Simulation summary

r2SCAN meta-GGA predicts that a magnesium interstitial (Mg(i)) in iron aluminum silicide Fe5AlSi4 [P4/mmm, #123] has a change in the cell's net magnetic moment due to a single magnesium interstitial of 0.00 μB.